Simulation summary

| compound | symmetry | system | functional | result |
|---|---|---|---|---|
| RuTa₃ | Cmcm | - | r2SCAN meta-GGA | V/N 16.7 Å³ per atom |
| IrCuCa₂O₆ | C2/m | - | HSE06 hybrid DFT | calculated lowest direct bandgap 1.45 eV |
| ordered LaTe₀.₅S₀.₅ | R3̄m | - | r2SCAN+rVV10 | main component Vzz of the EFG tensor at La 1.16 ×10²¹ V/m²; lanthanum electric field gradient (EFG) asymmetry parameter 0.00; size of the La NMR quadrupolar coupling CQ 5.80 MHz; highest zero-field quadrupole resonance frequency of the La nuclei 1.24 MHz; main component Vzz of the EFG tensor at Te 2.50 ×10²¹ V/m²; tellurium electric field gradient (EFG) asymmetry parameter 0.00 |
| ScCoSr₃O₆ | R3̄c | - | r2SCAN+U | Pugh ratio (K/G) 1.63; longitudinal speed of sound 6.65 km s⁻¹; transverse sound velocity 3.86 km s⁻¹; average sound speed v_avg 4.28 km s⁻¹; T_Debye 542 K; glass limit of κ_lat 1.4 W/m-K |
| ZrCu₂Li₂S₄ | C2/m | - | r2SCAN + SOC | magnitude of the valence-band spin splitting 0.00 meV; valence-band linear Rashba/Dresselhaus spin-splitting coefficient 0.00 eV Å; conduction-band spin splitting 0.00 meV; spin-splitting coefficient αCB 0.00 eV Å |
| SnPt₈La₂ | Amm2 | - | r2SCAN meta-GGA | plasma energy ħω_p 3.57 eV; Fermi velocity vF (rms) 4.66 ×10⁵ m/s; ρλ 19.0 ×10⁻¹⁶ Ω m²; ħω_p,min 2.82 eV; ħω_p (max) 4.38 eV; resistivity scaling figure of merit ρλ for the best axis 13.1 ×10⁻¹⁶ Ω m² |
| K5WO6 | C2/m | - | r2SCAN meta-GGA | local magnetic moment on W -0.04 Bohr magnetons |
| VAuSe₂ | P6₃/mmc | - | r2SCAN meta-GGA | main component Vzz of the EFG tensor at V -3.22 ×10²¹ V/m²; vanadium electric field gradient (EFG) asymmetry parameter 0.97; size of the V NMR quadrupolar coupling CQ 4.05 MHz; highest zero-field quadrupole resonance frequency of the V nuclei 0.780 MHz; main component Vzz of the EFG tensor at Se 11.6 ×10²¹ V/m²; selenium electric field gradient (EFG) asymmetry parameter 0.19 |
| SnAu₄AgMg₂ | R3̄m | 119Sn Mössbauer effect | r2SCAN meta-GGA | chemical isomer shift of tin relative to SnO₂ or CaSnO₃ 2.04 mm/s; nuclear quadrupole splitting of Sn -0.10 mm/s; main component Vzz of the EFG tensor at Sn 1.16 ×10²¹ V/m²; tin electric field gradient (EFG) asymmetry parameter 0.00 |
| Fe₂LaSiP | I4mm | - | r2SCAN meta-GGA | elastic modulus c11 212 GPa; elastic modulus c12 50.7 GPa; elastic modulus c13 67.6 GPa; elastic modulus c33 101 GPa; elastic modulus c44 91.3 GPa; elastic modulus c66 79.7 GPa |
| CuPt₃La₂Ge₄ | P4̄m2 | - | r2SCAN meta-GGA | L* 72; a* (CIELAB colour) 2; CIE b* 2; metric chroma C*ab 3 |
| Y2InGe2 | P4/mbm | - | r2SCAN meta-GGA | main component Vzz of the EFG tensor at Ge -11.2 ×10²¹ V/m²; germanium electric field gradient (EFG) asymmetry parameter 0.16; size of the Ge NMR quadrupolar coupling CQ 53.3 MHz; highest zero-field quadrupole resonance frequency of the Ge nuclei 8.86 MHz |
| SrTa2O6 | Pnma | - | r2SCAN shifted to the HSE06 gap | direct-transition absorption onset at α = 1 × 10⁴ cm⁻¹ 5.13 eV; calculated absorption onset energy minus bandgap 0.27 eV; direct-transition absorption onset at α = 10 × 10⁴ cm⁻¹ 5.27 eV; direct absorption coefficient at 589 nm 0.00 per μm; theoretical maximum power conversion efficiency of a 0.5 μm thick solar cell from direct absorption 0.0 % |
| ZnCoF4 | P21/c | - | r2SCAN+U | elastic modulus c46 -22.8 GPa |
| AgPt₂B₂ | I4/mmm | - | r2SCAN meta-GGA | G-modulus 56.3 GPa; Young modulus 151 GPa; lateral contraction ratio ν 0.35; mass per unit volume 13.5 g cm⁻³; B 164 GPa; universal anisotropy 0.85 |
| ScKFr₂Br₆ | Fm3̄m | - | r2SCAN+rVV10 | CBM effective mass 3.20 m₀ |